Simulation summary

r²SCAN run on Tl₂U₃O₈(TeO₃)₂ [P1̄] finished: average Bader volume of Tl = 30.3 Å3, average Bader volume of U = 14.5 Å3, average Bader volume of Te = 21.5 Å3, average Bader volume of O = 16.0 Å3
r²SCAN run on Ti₃FePt₁₂ [P4/mmm] finished: average Bader volume of Ti = 8.7 Å3, average Bader volume of Fe = 9.8 Å3, average Bader volume of Pt = 16.9 Å3
r²SCAN run on Sc₄Pd₃Ge [R3̄m] finished: average Bader volume of Sc = 11.1 Å3, average Bader volume of Pd = 25.0 Å3, average Bader volume of Ge = 25.5 Å3
r²SCAN run on Mg₁₄ZrCu [P6̄m2] finished: average Bader volume of Mg = 15.9 Å3, average Bader volume of Zr = 80.3 Å3, average Bader volume of Cu = 39.0 Å3
r²SCAN run on Hf₂Zr₄Al₃N₃ [C2/c] finished: average Bader volume of Hf = 14.6 Å3, average Bader volume of Zr = 14.6 Å3, average Bader volume of Al = 23.2 Å3, average Bader volume of N = 12.1 Å3
r²SCAN run on Sr8Mn3N8 [C2/m] finished: average Bader volume of Sr = 19.1 Å3, average Bader volume of Mn = 20.4 Å3, average Bader volume of N = 18.8 Å3
r²SCAN run on Sc₂PdCu₂ [P4/mbm] finished: average Bader volume of Sc = 11.0 Å3, average Bader volume of Pd = 24.0 Å3, average Bader volume of Cu = 18.3 Å3
r²SCAN run on Pd₉Ge₂Bi [P4/mmm] finished: average Bader volume of Pd = 15.7 Å3, average Bader volume of Ge = 13.8 Å3, average Bader volume of Bi = 18.4 Å3
r²SCAN run on Ca3YB24 [Cmmm] finished: average Bader volume of Ca = 13.0 Å3, average Bader volume of Y = 15.2 Å3, average Bader volume of B = 9.4 Å3
r²SCAN run on RbBaF₆ [Pm3̄] finished: average Bader volume of Rb = 24.6 Å3, average Bader volume of Ba = 21.7 Å3, average Bader volume of F = 14.8 Å3
r2SCAN+rVV10 run on AuI₅ [C2/c] finished: average Bader volume of Au = 24.4 Å3, average Bader volume of I = 41.8 Å3
r²SCAN run on Y₂GeO₅ [C2/c] finished: average Bader volume of Y = 12.8 Å3, average Bader volume of Ge = 7.9 Å3, average Bader volume of O = 15.9 Å3
r2SCAN+rVV10 run on α-K₂Hg₃Sn₂S₈ finished: average Bader volume of K = 20.9 Å3, average Bader volume of Hg = 25.1 Å3, average Bader volume of Sn = 17.6 Å3, average Bader volume of S = 31.1 Å3
r2SCAN+rVV10 run on Hg₃(SeO₄)(TeO₃)₂ [P2₁] finished: average Bader volume of Hg = 18.5 Å3, average Bader volume of Te = 17.9 Å3, average Bader volume of Se = 8.2 Å3, average Bader volume of O = 14.0 Å3
r2SCAN+rVV10 run on Ba₄Zn₃ [I4/mmm] finished: average Bader volume of Ba = 40.1 Å3, average Bader volume of Zn = 36.8 Å3
r2SCAN+rVV10 run on I₂Cl [C2] finished: average Bader volume of I = 40.9 Å3, average Bader volume of Cl = 29.4 Å3
r2SCAN+U run on rhodonite (MnSiO₃) finished: average Bader volume of Mn = 10.6 Å3, average Bader volume of Si = 2.8 Å3, average Bader volume of O = 14.9 Å3
r²SCAN run on Y₂Pt₃Ga₉ [C2/c] finished: average Bader volume of Y = 15.6 Å3, average Bader volume of Pt = 22.9 Å3, average Bader volume of Ga = 15.4 Å3
r²SCAN run on MgZr3Co8 [R3m] finished: average Bader volume of Mg = 5.5 Å3, average Bader volume of Zr = 13.9 Å3, average Bader volume of Co = 14.6 Å3
r2SCAN+rVV10 run on Na₃Bi [P3̄c1] finished: average Bader volume of Na = 12.4 Å3, average Bader volume of Bi = 83.7 Å3
r2SCAN+rVV10 run on SrCaTeSe [R3m] finished: average Bader volume of Sr = 19.7 Å3, average Bader volume of Ca = 14.6 Å3, average Bader volume of Te = 48.7 Å3, average Bader volume of Se = 41.5 Å3
r²SCAN run on GaTa(PO₄)₂(SO₄) [Cc] finished: average Bader volume of Ga = 6.5 Å3, average Bader volume of Ta = 9.0 Å3, average Bader volume of P = 2.8 Å3, average Bader volume of S = 3.4 Å3, average Bader volume of O = 15.9 Å3
r²SCAN run on CaPd₄Si₁₂ [Im3̄] finished: average Bader volume of Ca = 13.9 Å3, average Bader volume of Pd = 20.3 Å3, average Bader volume of Si = 16.4 Å3
r2SCAN+rVV10 run on Cs₃VO₃S [P2₁/m] finished: average Bader volume of Cs = 34.8 Å3, average Bader volume of V = 8.1 Å3, average Bader volume of O = 17.8 Å3, average Bader volume of S = 36.0 Å3
r²SCAN run on TiRhPdAl [I4̄m2] finished: average Bader volume of Ti = 9.4 Å3, average Bader volume of Rh = 21.1 Å3, average Bader volume of Pd = 19.6 Å3, average Bader volume of Al = 7.6 Å3
r2SCAN+rVV10 run on C₁₈H₁₂ClCu₂N₄O₂ [Ama2] finished: average Bader volume of Cu = 13.8 Å3, average Bader volume of C = 9.7 Å3, average Bader volume of O = 15.9 Å3, average Bader volume of N = 12.4 Å3, average Bader volume of H = 5.9 Å3, average Bader volume of Cl = 34.5 Å3
r²SCAN run on Rh2S3 [R-3] finished: average Bader volume of Rh = 14.2 Å3, average Bader volume of S = 19.5 Å3
r2SCAN+U run on Ni₆OF₁₁ [P1] finished: average Bader volume of Ni = 8.7 Å3, average Bader volume of O = 12.5 Å3, average Bader volume of F = 12.3 Å3
r2SCAN+U run on FeInGaF₆ [C2] finished: average Bader volume of Fe = 10.2 Å3, average Bader volume of In = 30.9 Å3, average Bader volume of Ga = 6.5 Å3, average Bader volume of F = 15.7 Å3
r2SCAN+rVV10 run on C₂H₆ClN₃OS [P2₁/c] finished: average Bader volume of C = 7.8 Å3, average Bader volume of H = 3.0 Å3, average Bader volume of O = 18.7 Å3, average Bader volume of N = 14.0 Å3, average Bader volume of S = 22.1 Å3, average Bader volume of Cl = 32.7 Å3
r2SCAN+rVV10 run on Nd4S3Br6 [C2/c] finished: average Bader volume of Nd = 19.1 Å3, average Bader volume of S = 27.7 Å3, average Bader volume of Br = 33.4 Å3
r2SCAN+rVV10 run on Cs₅NpS₆ [C2/m] finished: average Bader volume of Cs = 39.5 Å3, average Bader volume of Np = 16.7 Å3, average Bader volume of S = 34.8 Å3